Relaxed structures from a DFT study of these cases:
- an N vacancy with added 2 F near the interface of SiO2 on GaN(1-100)
- an N vacancy near the interface of SiO2 on GaN(1-100)

They can include metastable forms and reference structures, such as a clean host or a free molecule. Learned potentials proposed many of the starting structures, and made any amorphous part.

A periodic cell (F2Ga80H4N79O70Si35, charge -1), relaxed in r2SCAN:
270
Lattice="12.7344 0 0 0 10.3688 0 -0.7418 0.9081 25.2844" pbc="T T T"
N 10.855 4.719 0.4
Ga 10.878 2.749 0.59
N 4.534 4.871 0.601
Ga 10.899 7.95 0.639
Ga 1.361 8.059 0.631
N 1.448 10.047 0.592
Ga 1.376 2.81 0.665
N 7.667 4.633 0.686
N 1.362 4.764 0.653
Ga 7.709 8.04 0.67
N 10.826 9.907 0.653
Ga 4.566 2.913 0.785
Ga 4.521 8.095 0.809
N 4.602 10.046 0.812
Ga 7.707 2.722 0.929
N 7.676 10.012 0.883
Ga 12.498 0.255 1.489
Ga 9.298 5.382 1.531
Ga 12.447 5.438 1.459
N 12.489 2.205 1.56
Ga 2.934 5.498 1.584
Ga 6.13 5.452 1.639
N 9.304 7.329 1.605
N 12.509 7.389 1.581
Ga 9.32 0.233 1.717
Ga 2.966 0.307 1.685
N 9.377 2.177 1.715
N 2.957 2.256 1.664
N 2.896 7.44 1.673
N 6.132 7.395 1.666
Ga 6.127 0.292 1.823
N 6.085 2.23 1.812
N 12.473 4.8 3.333
Ga 12.484 2.839 3.404
N 2.942 4.825 3.417
N 9.31 4.791 3.399
Ga 9.308 7.986 3.444
Ga 12.496 8.021 3.415
N 12.501 9.986 3.36
Ga 9.339 2.841 3.511
Ga 2.939 2.871 3.49
N 6.117 4.819 3.473
Ga 2.915 8.041 3.499
Ga 6.124 8.018 3.506
N 9.315 9.944 3.51
N 2.941 9.999 3.484
Ga 6.118 2.871 3.591
N 6.117 9.967 3.588
Ga 1.322 5.442 4.327
Ga 10.909 5.434 4.328
Ga 7.734 0.245 4.441
Ga 10.93 0.239 4.361
Ga 1.327 0.263 4.359
Ga 4.513 0.263 4.45
N 1.33 2.218 4.359
N 4.509 2.217 4.44
N 7.741 2.204 4.43
N 10.931 2.195 4.389
Ga 7.731 5.438 4.379
Ga 4.517 5.458 4.392
N 1.326 7.392 4.388
N 4.513 7.402 4.411
N 7.721 7.38 4.394
N 10.914 7.381 4.351
Ga 1.338 2.844 6.205
Ga 10.906 2.843 6.22
N 1.34 4.799 6.171
N 4.533 4.802 6.22
N 7.723 4.796 6.214
N 10.898 4.796 6.174
Ga 1.347 8.025 6.229
Ga 7.703 8.022 6.234
Ga 10.901 8.02 6.192
N 1.342 9.982 6.191
N 10.91 9.976 6.192
Ga 4.525 2.85 6.264
Ga 7.728 2.845 6.26
Ga 4.516 8.025 6.263
N 4.518 9.976 6.257
N 7.713 9.973 6.252
N 2.923 2.196 7.127
N 12.488 2.201 7.124
Ga 2.93 5.44 7.129
Ga 9.319 5.434 7.14
Ga 12.485 5.432 7.117
N 9.306 7.382 7.096
N 12.487 7.38 7.112
Ga 9.319 10.621 7.129
Ga 12.493 10.616 7.124
N 6.13 2.201 7.155
N 9.322 2.207 7.158
Ga 6.131 5.435 7.154
N 2.926 7.39 7.181
N 6.111 7.385 7.168
Ga 2.921 10.61 7.155
Ga 6.115 10.612 7.165
N 2.948 4.784 8.947
Ga -0.261 8.008 8.948
Ga 9.296 8.031 8.928
N -0.25 9.968 8.939
N 9.3 9.99 8.946
Ga -0.252 2.849 8.955
Ga 2.943 2.829 8.958
Ga 6.133 2.84 8.996
Ga 9.303 2.851 9.005
N -0.252 4.796 8.955
N 6.144 4.792 8.985
N 9.32 4.794 8.981
Ga 6.096 8.01 9.03
N 2.932 9.96 8.974
N 6.111 9.962 8.98
Ga 2.931 8.014 9.065
N 1.338 2.167 9.82
N 10.857 7.38 9.803
Ga 10.898 10.64 9.85
N 4.538 2.166 9.862
N 7.712 2.214 9.946
N 10.902 2.234 9.906
Ga 1.354 5.437 9.869
Ga 4.535 5.424 9.906
Ga 7.739 5.415 9.936
Ga 10.905 5.449 9.921
N 1.323 7.373 9.931
N 7.729 7.367 9.859
Ga 1.341 10.576 9.892
Ga 4.518 10.571 9.926
Ga 7.705 10.624 9.874
N 4.517 7.374 10.01
Ga 1.393 2.829 11.611
N 10.876 10.04 11.647
Ga 4.528 2.815 11.676
N 1.42 4.783 11.658
N 4.572 4.763 11.699
Ga 7.817 8.028 11.66
Ga 0.754 8.051 11.733
Ga 11.051 8.059 11.655
N 1.325 9.916 11.701
N 4.519 9.912 11.734
N 7.708 9.976 11.673
Ga 7.689 2.848 11.813
Ga 10.923 2.864 11.753
N 7.795 4.786 11.791
N 10.946 4.838 11.803
Ga 4.586 7.972 11.93
N 2.93 2.127 12.5
N -0.191 2.153 12.588
N 9.319 2.186 12.634
N 9.432 7.449 12.617
Ga -0.265 10.563 12.611
Ga 9.303 10.617 12.566
N 6.082 2.114 12.727
Ga -0.112 5.244 12.729
Ga 6.15 5.366 12.691
Ga 2.997 5.451 12.719
N 6.334 7.313 12.658
Ga 2.906 10.481 12.712
Ga 6.111 10.515 12.669
Ga 9.359 5.48 12.793
N 3.414 7.243 13.267
F 0.684 6.829 13.354
H 9.348 2.466 13.617
Si 2.854 2.772 14.134
O 2.794 4.351 14.123
Si 0.017 2.715 14.232
O 6.004 4.358 14.217
Si 9.355 8.192 14.227
O 6.159 9.528 14.203
O -0.197 9.601 14.151
O 9.339 9.795 14.167
H 2.851 10.167 14.195
Si 5.737 2.787 14.339
O -0.17 4.298 14.255
Si 6.482 7.96 14.304
O 9.265 5.089 14.58
O 1.47 2.189 14.758
O 4.244 2.305 14.807
O 7.971 7.659 14.886
Si 3.828 7.363 14.96
O 10.713 7.746 14.981
O 11.573 2.011 15.087
O 5.438 7.061 15.141
Si 11.918 8.788 15.36
O 6.616 2.06 15.462
O 3.788 8.804 15.772
O 3.001 6.311 15.887
Si 9.335 4.764 16.151
O 0.253 7.889 16.166
O 10.742 4.063 16.52
F 11.33 9.761 16.459
Si 11.356 2.594 16.584
O 8.206 3.697 16.564
Si 7.194 2.518 16.888
O 0.07 2.767 17.265
O 9.201 5.916 17.29
O 7.883 1.172 17.438
O 10.473 1.542 17.387
Si 3.688 9.077 17.365
Si 2.727 6.261 17.479
O 2.417 10.101 17.46
Si 0.103 7.437 17.717
O 1.157 6.223 17.886
O 6.193 3.016 18.056
O 11.368 6.995 18.144
O 3.35 7.642 18.063
O 3.383 4.963 18.189
Si 9.234 1.088 18.282
O 4.956 9.612 18.262
Si 9.95 6.429 18.629
O 0.457 8.701 18.653
Si 1.412 9.987 18.727
Si 0.311 2.494 18.831
O 9.375 9.959 18.809
O 0.53 0.915 19.01
O 1.552 3.353 19.312
O 8.934 7.492 19.266
O 4.056 2.736 19.442
Si 3.015 3.957 19.407
O 9.191 2.137 19.525
Si 5.655 2.58 19.52
O 11.757 2.96 19.675
Si 5.628 9.86 19.745
Si 8.662 8.948 19.846
O 5.985 1.058 19.883
O 10.278 5.447 19.901
O 7.058 9.117 19.94
O 2.419 9.804 19.948
Si 10.489 2.375 20.476
O 6.27 3.482 20.725
O 3.087 4.703 20.831
O 3.208 7.292 20.798
O 10.944 0.938 21.024
Si 3.107 8.884 21.044
O 4.655 9.415 20.991
O 8.08 5.324 21.225
O 5.415 5.918 21.192
O 9.434 9.143 21.274
Si 9.675 5.037 21.351
Si 6.578 4.833 21.544
Si 3.809 5.972 21.471
O 10.02 3.466 21.568
O 12.071 8.967 21.799
Si 10.745 9.925 21.833
O 2.076 9.004 22.276
O 10.309 5.775 22.688
Si 0.581 9.238 22.837
O 3.426 5.915 23.06
O 0.339 10.838 23.113
O 6.529 4.705 23.169
O 10.56 10.428 23.356
O 2.631 0.919 23.823
O 8.214 11.062 23.81
O 8.219 6.572 23.909
O 5.425 11.116 23.874
Si 9.826 6.471 24.082
O 5.592 6.884 24.137
Si 6.828 5.872 24.242
O 0.475 8.392 24.205
Si 9.743 1.05 24.292
Si 1.091 1.291 24.251
O 0.765 2.853 24.348
Si 3.997 6.684 24.349
O 10.091 2.614 24.366
O 10.365 7.94 24.35
H 7.039 8.758 24.446
Si 6.863 1.202 24.526
Si 4.025 1.337 24.489
O 4.066 2.933 24.527
O 3.443 8.164 24.521
O 6.98 2.775 24.642
H 0.65 6.026 24.977

A periodic cell (F2Ga80H4N79O70Si35, charge +1), relaxed in HSE06:
270
Lattice="12.7344 0 0 0 10.3688 0 -0.7418 0.9081 25.2844" pbc="T T T"
N 10.87 4.673 0.432
Ga 10.899 2.701 0.589
N 4.546 4.839 0.581
Ga 10.921 7.904 0.634
Ga 1.383 8.024 0.641
N 10.85 9.86 0.635
N 1.467 10.01 0.61
Ga 1.396 2.775 0.666
N 7.683 4.599 0.691
N 1.378 4.729 0.662
Ga 7.735 8.011 0.674
Ga 4.583 2.88 0.778
Ga 4.542 8.061 0.806
N 4.615 10.012 0.82
Ga 7.727 2.688 0.927
N 7.694 9.984 0.887
Ga 12.516 0.219 1.482
Ga 9.314 5.348 1.535
Ga 12.468 5.403 1.464
N 12.509 2.168 1.568
Ga 6.145 5.423 1.62
Ga 2.956 5.466 1.574
N 9.331 7.295 1.619
N 12.529 7.354 1.593
Ga 9.346 0.195 1.703
Ga 2.986 0.279 1.685
N 9.397 2.139 1.717
N 2.977 2.228 1.671
N 2.919 7.407 1.681
N 6.155 7.366 1.667
Ga 6.145 0.264 1.816
N 6.104 2.202 1.812
N 12.506 4.773 3.348
Ga 12.514 2.811 3.401
N 2.973 4.803 3.424
N 9.346 4.764 3.412
Ga 9.351 7.96 3.446
Ga 12.526 7.996 3.415
N 12.531 9.96 3.368
Ga 2.969 2.849 3.486
Ga 9.374 2.812 3.505
N 6.149 4.799 3.472
Ga 2.946 8.018 3.496
Ga 6.163 7.994 3.497
N 9.356 9.919 3.512
N 2.973 9.976 3.494
Ga 6.151 2.849 3.582
N 6.154 9.944 3.592
Ga 1.355 5.421 4.323
Ga 10.946 5.41 4.33
Ga 1.358 0.243 4.352
Ga 4.55 0.245 4.437
Ga 7.774 0.224 4.428
Ga 10.966 0.216 4.359
N 1.361 2.199 4.371
N 4.543 2.199 4.444
N 7.775 2.183 4.434
N 10.965 2.173 4.402
Ga 4.551 5.438 4.381
Ga 7.766 5.415 4.368
N 1.356 7.373 4.402
N 4.55 7.383 4.41
N 7.762 7.359 4.401
N 10.955 7.359 4.38
Ga 1.376 2.835 6.2
Ga 7.778 2.83 6.249
Ga 10.954 2.828 6.218
N 1.376 4.79 6.187
N 4.574 4.795 6.229
N 7.773 4.784 6.221
N 10.951 4.784 6.195
Ga 1.383 8.017 6.224
Ga 4.571 8.018 6.236
Ga 7.765 8.009 6.223
Ga 10.964 8.007 6.208
N 1.383 9.973 6.202
N 10.963 9.961 6.211
Ga 4.569 2.842 6.252
N 4.566 9.968 6.26
N 7.772 9.961 6.258
N 2.966 2.2 7.134
Ga -0.203 5.428 7.13
Ga 2.967 5.43 7.116
Ga 6.18 5.428 7.133
Ga 9.369 5.418 7.132
N 9.369 7.37 7.125
Ga -0.193 10.608 7.128
Ga 2.968 10.615 7.13
Ga 6.169 10.61 7.141
Ga 9.373 10.61 7.127
N -0.201 2.195 7.151
N 6.177 2.198 7.155
N 9.37 2.197 7.173
N -0.187 7.38 7.185
N 2.975 7.382 7.163
N 6.167 7.379 7.157
Ga 2.992 2.844 8.946
Ga 9.366 8.024 8.927
Ga -0.199 2.849 8.965
Ga 6.192 2.846 8.974
Ga 9.362 2.843 9.002
N -0.198 4.807 8.996
N 2.979 4.799 8.965
N 6.197 4.8 8.984
N 9.379 4.792 8.993
Ga -0.16 8.024 9.017
Ga 3.012 8.032 8.986
Ga 6.176 8.023 8.985
N -0.184 9.972 8.974
N 2.987 9.977 8.965
N 6.175 9.972 8.974
N 9.37 9.98 8.968
N 1.397 2.192 9.85
N 4.592 2.196 9.857
N 7.768 2.217 9.945
N 10.959 2.221 9.937
Ga 4.586 5.445 9.859
Ga 7.793 5.415 9.92
Ga 10.95 5.417 9.944
Ga 1.4 5.451 9.894
N 7.795 7.372 9.867
N 10.948 7.374 9.89
Ga 1.409 10.601 9.883
Ga 4.579 10.606 9.88
Ga 7.763 10.63 9.862
Ga 10.962 10.638 9.857
N 1.461 7.402 10.002
N 4.582 7.397 9.956
Ga 1.426 2.836 11.635
Ga 10.815 8.095 11.628
Ga 4.597 2.856 11.652
N 1.399 4.829 11.729
N 4.591 4.815 11.672
Ga 7.799 8.042 11.654
N 1.432 9.949 11.717
N 4.567 9.969 11.704
N 7.755 9.985 11.674
N 10.95 9.984 11.681
Ga 7.748 2.848 11.796
Ga 10.973 2.823 11.781
N 7.825 4.792 11.786
N 10.938 4.803 11.834
Ga 4.64 8.036 11.807
Ga 1.646 8.072 11.83
F -0.187 7.252 12.235
N 3.002 2.229 12.523
N -0.118 2.09 12.614
Ga 6.182 5.383 12.641
N 6.283 7.34 12.605
Ga -0.179 10.482 12.643
Ga 9.337 10.603 12.603
N 6.134 2.156 12.71
N 9.367 2.162 12.65
Ga 3.033 5.414 12.666
N 9.383 7.433 12.693
Ga 3.013 10.627 12.707
Ga 6.161 10.564 12.65
Ga -0.165 5.171 12.768
Ga 9.352 5.442 12.837
N 3.112 7.395 13.048
H 9.38 2.436 13.634
O -0.235 9.339 14.061
Si 2.959 2.861 14.169
O 2.905 4.445 14.16
O 6.027 4.425 14.17
Si 6.364 7.982 14.25
O 6.087 9.55 14.165
O 9.252 9.782 14.195
H 2.905 10.229 14.175
Si 0.105 2.638 14.271
Si 5.822 2.853 14.322
O -0.206 4.207 14.284
Si 9.247 8.191 14.314
O 9.32 5.147 14.629
F 0.105 6.847 14.604
O 1.595 2.256 14.792
O 4.343 2.361 14.812
O 5.175 7.084 14.893
Si 3.615 7.547 14.889
O 7.821 7.649 14.889
O 11.802 1.732 15.098
O 10.554 7.756 15.14
Si 12.107 8.207 15.093
O 6.768 2.188 15.409
O 2.703 6.538 15.746
O 3.749 8.93 15.751
Si 9.305 4.682 16.17
O 10.229 3.368 16.267
Si 11.322 2.26 16.552
O -0.115 8.491 16.563
O 7.867 4.146 16.663
Si 7.25 2.678 16.875
O 8.174 1.417 17.218
O -0.148 2.92 17.294
O 9.77 5.727 17.314
O 10.749 1.02 17.39
Si 2.559 6.384 17.374
Si 3.698 9.131 17.385
O 2.455 10.162 17.524
O 0.999 6.466 17.792
O 6.178 2.882 18.042
O 3.224 5.046 17.972
Si 0.013 7.738 17.994
O 3.331 7.668 17.971
Si 9.345 0.972 18.196
O 4.966 9.577 18.307
O 11.346 7.297 18.582
O 9.152 9.846 18.686
Si 0.279 2.633 18.827
Si 10.024 6.408 18.757
Si 1.533 10.155 18.855
O 0.636 1.082 18.964
O 0.619 8.84 18.976
O 1.495 3.56 19.204
O 8.784 7.352 19.177
O 4.004 2.842 19.304
Si 2.988 4.083 19.268
O 9.349 2.07 19.381
Si 5.583 2.579 19.506
O 11.803 2.987 19.806
Si 8.585 8.826 19.795
Si 5.605 9.851 19.814
O 5.885 1.063 19.916
O 10.307 5.425 20.015
O 7.009 9.074 19.996
O 2.576 10.056 20.053
Si 10.519 2.304 20.478
O 6.193 3.504 20.69
O 3.123 4.842 20.67
O 3.24 7.393 20.75
O 10.95 0.839 20.963
Si 3.128 8.968 21.097
O 4.695 9.424 21.102
O 8.078 5.252 21.248
O 5.449 5.966 21.171
O 9.464 9.03 21.154
Si 9.658 4.937 21.416
Si 3.839 6.061 21.407
Si 6.552 4.828 21.538
O 9.936 3.345 21.56
O 12.054 8.899 21.823
Si 10.725 9.839 21.79
O 2.032 8.992 22.262
O 10.308 5.634 22.759
Si 0.55 9.195 22.861
O 3.455 5.948 22.993
O 6.49 4.693 23.161
O 0.305 10.789 23.156
O 10.498 10.37 23.294
O 2.629 0.871 23.831
O 8.208 11.036 23.814
O 8.234 6.516 23.922
O 5.427 11.082 23.888
Si 9.837 6.401 24.115
Si 6.831 5.84 24.244
O 5.607 6.867 24.161
O 0.482 8.346 24.224
Si 9.745 1.004 24.273
Si 1.094 1.247 24.263
Si 4.009 6.662 24.324
O 10.11 2.56 24.37
O 0.777 2.807 24.36
O 10.383 7.869 24.362
H 7.085 8.721 24.448
Si 6.863 1.176 24.53
Si 4.025 1.298 24.491
O 4.057 2.89 24.528
O 3.45 8.134 24.524
O 6.978 2.748 24.64
H 0.661 5.989 24.987

A periodic cell (F2Ga80H4N79O70Si35, net moment 1 μB), relaxed in HSE06:
270
Lattice="12.7344 0 0 0 10.3688 0 -0.7418 0.9081 25.2844" pbc="T T T"
N 10.865 4.689 0.417
Ga 10.891 2.718 0.581
N 4.545 4.854 0.596
Ga 10.913 7.92 0.623
Ga 1.376 8.038 0.639
N 10.842 9.877 0.626
N 1.462 10.024 0.601
Ga 1.389 2.788 0.657
N 7.678 4.614 0.688
N 1.374 4.743 0.654
Ga 7.725 8.024 0.66
Ga 4.577 2.894 0.775
Ga 4.535 8.078 0.807
N 4.61 10.028 0.81
Ga 7.719 2.701 0.917
N 7.686 9.997 0.875
Ga 12.508 0.233 1.475
Ga 9.309 5.362 1.527
Ga 12.461 5.417 1.456
N 12.501 2.182 1.555
Ga 6.143 5.437 1.627
Ga 2.948 5.48 1.577
N 9.32 7.309 1.598
N 12.519 7.367 1.58
Ga 9.335 0.21 1.694
Ga 2.98 0.293 1.679
N 2.969 2.241 1.66
N 9.388 2.154 1.705
N 2.912 7.421 1.673
N 6.149 7.38 1.658
Ga 6.139 0.278 1.809
N 6.098 2.215 1.803
N 12.493 4.783 3.333
Ga 12.503 2.822 3.392
N 2.962 4.813 3.416
N 9.33 4.774 3.397
Ga 9.331 7.971 3.429
Ga 12.512 8.006 3.405
N 12.519 9.971 3.353
Ga 9.359 2.823 3.496
Ga 2.959 2.859 3.48
N 6.137 4.807 3.467
Ga 2.936 8.028 3.491
Ga 6.151 8.006 3.491
N 9.338 9.93 3.496
N 2.964 9.987 3.482
Ga 6.139 2.859 3.577
N 6.141 9.955 3.579
Ga 10.949 0.226 4.345
Ga 1.347 0.252 4.343
Ga 1.342 5.431 4.317
Ga 10.93 5.418 4.318
N 10.932 7.367 4.346
Ga 7.759 0.232 4.424
Ga 4.539 0.254 4.433
N 1.35 2.208 4.354
N 4.532 2.208 4.432
N 7.762 2.191 4.422
N 10.95 2.182 4.382
Ga 4.539 5.446 4.38
Ga 7.752 5.424 4.366
N 1.345 7.382 4.381
N 4.541 7.391 4.396
N 7.746 7.368 4.388
Ga 1.364 2.841 6.191
Ga 4.555 2.846 6.248
Ga 7.755 2.835 6.245
Ga 10.933 2.833 6.205
N 1.363 4.796 6.17
N 4.561 4.798 6.216
N 7.749 4.787 6.208
N 10.925 4.787 6.171
Ga 1.369 8.019 6.211
Ga 4.558 8.022 6.231
Ga 7.737 8.013 6.219
Ga 10.93 8.012 6.176
N 1.372 9.977 6.183
N 4.555 9.973 6.246
N 7.748 9.965 6.245
N 10.938 9.968 6.185
N 2.952 2.201 7.118
N 12.515 2.2 7.119
Ga 2.955 5.435 7.113
Ga 6.159 5.43 7.14
Ga 9.345 5.42 7.121
Ga 12.51 5.43 7.108
N 2.968 7.386 7.139
N 9.341 7.371 7.099
N 12.508 7.379 7.111
Ga 2.958 10.615 7.126
Ga 6.15 10.609 7.149
Ga 9.351 10.612 7.116
Ga 12.522 10.615 7.099
N 6.159 2.199 7.15
N 9.349 2.198 7.153
N 6.146 7.382 7.159
Ga -0.219 2.848 8.941
Ga 2.98 2.843 8.94
N 2.971 4.797 8.947
Ga -0.207 8.028 8.938
Ga 9.327 8.02 8.909
N -0.208 9.979 8.926
N 9.344 9.976 8.947
Ga 6.166 2.841 8.981
Ga 9.334 2.839 8.99
N -0.225 4.798 8.959
N 6.171 4.796 8.982
N 9.345 4.787 8.97
Ga 2.993 8.025 8.982
Ga 6.141 8.014 9.008
N 2.982 9.975 8.951
N 6.156 9.966 8.974
N 1.376 2.194 9.815
N 1.375 7.396 9.842
N 10.915 7.367 9.828
Ga 1.389 10.604 9.848
Ga 10.947 10.631 9.828
N 4.572 2.183 9.859
N 7.746 2.21 9.939
N 10.935 2.211 9.898
Ga 4.56 5.444 9.885
Ga 7.767 5.407 9.925
Ga 10.925 5.411 9.909
Ga 1.38 5.458 9.863
N 7.769 7.364 9.867
Ga 4.563 10.586 9.906
Ga 7.745 10.621 9.866
N 4.558 7.397 9.994
Ga 1.416 2.841 11.607
Ga 10.8 8.08 11.571
N 10.953 9.97 11.641
Ga 10.951 2.816 11.741
Ga 4.569 2.851 11.661
N 1.407 4.828 11.688
N 4.577 4.801 11.684
Ga 1.625 8.03 11.723
Ga 7.795 8.027 11.667
N 4.574 9.947 11.728
N 1.415 9.956 11.655
N 7.759 9.975 11.673
Ga 7.723 2.836 11.801
N 7.805 4.777 11.787
N 10.912 4.779 11.78
Ga 4.637 8.005 11.919
F 12.357 7.178 12.282
N 2.971 2.195 12.503
N -0.148 2.102 12.576
N 9.354 2.147 12.625
Ga -0.171 10.487 12.599
Ga 9.352 10.59 12.582
N 6.114 2.141 12.722
Ga -0.173 5.187 12.682
Ga 6.164 5.38 12.661
Ga 3.026 5.486 12.72
N 6.341 7.324 12.679
N 9.394 7.413 12.652
Ga 6.163 10.544 12.671
Ga 2.982 10.579 12.699
Ga 9.352 5.426 12.814
N 3.451 7.299 13.306
H 9.39 2.426 13.606
Si 2.899 2.836 14.141
O 2.815 4.411 14.138
O -0.177 9.464 14.094
Si 0.055 2.676 14.222
O -0.229 4.254 14.224
O 5.986 4.408 14.184
O 6.218 9.545 14.196
O 9.402 9.764 14.173
H 2.881 10.201 14.174
Si 5.771 2.838 14.328
Si 6.515 7.979 14.325
Si 9.387 8.172 14.269
O 9.336 5.057 14.604
F 0.412 6.986 14.609
O 1.525 2.237 14.758
O 4.284 2.35 14.8
O 7.996 7.66 14.919
Si 3.868 7.447 15.02
O 10.735 7.673 14.992
O 11.703 1.833 15.06
Si 12.254 8.247 15.05
O 5.462 7.107 15.172
O 6.687 2.169 15.443
O 3.846 8.884 15.827
O 2.974 6.422 15.889
Si 9.296 4.695 16.172
O 10.292 3.465 16.453
Si 11.348 2.294 16.565
O 7.861 4.124 16.642
O -0.1 8.523 16.57
Si 7.239 2.663 16.875
O 8.208 1.422 17.173
O -0.049 2.847 17.268
O 9.677 5.819 17.275
O 10.777 1.042 17.396
Si 3.741 9.133 17.431
Si 2.654 6.382 17.474
O 2.49 10.167 17.545
O 1.06 6.468 17.765
Si 0.052 7.724 17.966
O 6.218 2.839 18.095
O 3.345 7.705 18.089
Si 9.36 0.988 18.176
O 3.293 5.072 18.156
O 5.004 9.603 18.353
O 11.388 7.25 18.544
Si 10.025 6.429 18.726
O 9.152 9.867 18.682
Si 0.312 2.596 18.822
Si 1.556 10.126 18.866
O 0.655 1.05 19.022
O 0.638 8.813 18.98
O 1.518 3.522 19.236
O 8.818 7.385 19.199
O 9.338 2.071 19.378
O 4.03 2.807 19.37
Si 3.006 4.041 19.369
Si 5.611 2.55 19.555
O 11.799 2.99 19.743
Si 8.604 8.855 19.805
Si 5.621 9.835 19.864
O 5.9 1.045 20.012
O 10.293 5.426 19.977
O 7.032 9.072 20.04
O 2.6 10.012 20.065
Si 10.525 2.323 20.45
O 6.222 3.491 20.725
O 3.105 4.749 20.804
O 3.204 7.332 20.793
O 10.972 0.871 20.962
Si 3.132 8.918 21.109
O 4.704 9.354 21.129
O 8.075 5.272 21.246
O 5.426 5.942 21.189
O 9.482 9.069 21.16
Si 9.658 4.958 21.391
O 9.954 3.368 21.536
Si 3.82 6.014 21.46
Si 6.557 4.83 21.551
O 12.062 8.917 21.819
Si 10.745 9.873 21.788
O 2.038 8.982 22.277
O 10.302 5.66 22.737
Si 0.556 9.201 22.86
O 3.445 5.929 23.046
O 0.313 10.798 23.147
O 6.502 4.706 23.174
O 10.509 10.399 23.292
O 2.627 0.891 23.822
O 8.206 11.048 23.804
O 8.23 6.541 23.918
O 5.422 11.098 23.876
Si 9.834 6.42 24.1
Si 6.832 5.861 24.247
O 5.604 6.883 24.16
O 0.474 8.355 24.223
Si 9.74 1.023 24.266
Si 1.092 1.261 24.256
O 0.769 2.82 24.35
Si 4.009 6.675 24.348
O 10.38 7.888 24.347
O 10.098 2.581 24.36
H 7.066 8.746 24.432
Si 6.859 1.186 24.52
Si 4.022 1.315 24.484
O 4.056 2.907 24.523
O 3.449 8.148 24.525
O 6.975 2.758 24.631
H 0.661 6.006 24.98
